Simulation summary

At the r²SCAN+rVV10 level, the etch step *NiI + *I → NiI2(g) (the Ni is an adatom, and takes I from the terrace) on Ni(111) with 1.2×10¹⁴ I/cm² on its terrace (0.83 nm² slab cell) shows a r(Ni-I) at the TS, bond formed of 3.37 Å, a length of the shortest of 3 scissile Ni-I bonds in the transition-state geometry of 2.59 Å, a Ni–I separation at the saddle point (longest of 3 bonds broken in the reaction) of 2.64 Å and an ω_imag at the TS, lower bound on its absolute value of 38 cm^-1.